Within PBEsol, BaSrBiTaO6 in R3 is found to have an average high-frequency dielectric constant of 5.525, a direction-averaged n(0) of 2.350 and a Δn (ne − no) of -0.050.
Within r2SCAN, monoclinic AcLuO3 in Cm (remark: doubtful: the cell's symmetry or starting geometry may have kept it from a lower structure) is found to have an average high-frequency dielectric constant of 4.231.
Within PBEsol, rhombohedral Zn5SSe4 in R3m ((11-20) biaxial strain, ε = +2.4%) (remark: doubtful) is found to have an average high-frequency dielectric constant of 7.275 and a direction-averaged n(0) of 2.697.
monoclinic MgZnS2 in Cm was studied in r2SCAN, where its average high-frequency dielectric constant equals 4.520 and its direction-averaged n(0) equals 2.126.
Within LDA, tetragonal RbAg2H2F in I4/mmm (remark: doubtful) is found to have an average high-frequency dielectric constant of 9.512 and a direction-averaged n(0) of 3.084.
rhombohedral ScNaTe2 in R3m was studied in PBEsol (remark: doubtful), where its average high-frequency dielectric constant equals 8.706 and its direction-averaged n(0) equals 2.950.
Within r²SCAN+D3(BJ)-ATM, monoclinic Ba2LaTaO6 in P2_1/c is found to have an average high-frequency dielectric constant of 4.311 and a direction-averaged n(0) of 2.076.
orthorhombic CsRb3AuBr3 in Amm2 was studied in r2SCAN, where its average high-frequency dielectric constant equals 2.681 and its direction-averaged n(0) equals 1.637.